First-principles data

Compound	Symmetry	Method	Result
CuRhIrS4	Imma	DFT-r2SCAN	mean Bader basin volume (Cu) 14.1 Å³; mean Bader basin volume (Rh) 13.7 Å³; mean Bader basin volume (Ir) 15.1 Å³; mean Bader basin volume (S) 18.9 Å³
barium nickel vanadate	R-3, no. 148	r²SCAN+U	mean Bader basin volume (Ba) 24.0 Å³; mean Bader basin volume (Ni) 8.4 Å³; mean Bader basin volume (V) 7.3 Å³; mean Bader basin volume (O) 13.6 Å³
β-LiSn	-	DFT-r2SCAN	mean Bader basin volume (Li) 4.1 Å³; mean Bader basin volume (Sn) 38.1 Å³
scandium copper silicide (ScCu3Si2)	Immm, no. 71	DFT-r2SCAN	mean Bader basin volume (Sc) 10.3 Å³; mean Bader basin volume (Cu) 13.8 Å³; mean Bader basin volume (Si) 16.3 Å³
Ni-Au-In compound Ni2AuIn	Fm-3m, no. 225	DFT-r2SCAN	mean Bader basin volume (Ni) 11.9 Å³; mean Bader basin volume (Au) 18.7 Å³; mean Bader basin volume (In) 14.9 Å³
Ca-Ag-In compound CaAg5In2	Immm, no. 71	DFT-r2SCAN	mean Bader basin volume (Ca) 15.6 Å³; mean Bader basin volume (Ag) 22.2 Å³; mean Bader basin volume (In) 23.7 Å³
CaMg2Zn3	P63/mmc	DFT-r2SCAN	mean Bader basin volume (Ca) 14.5 Å³; mean Bader basin volume (Mg) 8.4 Å³; mean Bader basin volume (Zn) 29.5 Å³
CaFeRh	Imma	DFT-r2SCAN	mean Bader basin volume (Ca) 12.9 Å³; mean Bader basin volume (Fe) 16.3 Å³; mean Bader basin volume (Rh) 23.3 Å³
quadruple perovskite CaCu3Mn4O12	-	r²SCAN+U	mean Bader basin volume (Ca) 10.3 Å³; mean Bader basin volume (Cu) 9.0 Å³; mean Bader basin volume (Mn) 6.6 Å³; mean Bader basin volume (O) 10.2 Å³
Mg-Ru-Pd compound Mg8RuPd2	Immm, no. 71	DFT-r2SCAN	mean Bader basin volume (Mg) 7.1 Å³; mean Bader basin volume (Ru) 54.4 Å³; mean Bader basin volume (Pd) 43.9 Å³
CuCr2S4	Fd-3m	DFT-r2SCAN	mean Bader basin volume (Cu) 13.3 Å³; mean Bader basin volume (Cr) 9.4 Å³; mean Bader basin volume (S) 21.7 Å³
Ta2PdSe4S2	C2/m, no. 12	r²SCAN+rVV10	mean Bader basin volume (Pd) 18.5 Å³; mean Bader basin volume (Ta) 12.5 Å³; mean Bader basin volume (Se) 25.7 Å³; mean Bader basin volume (S) 23.9 Å³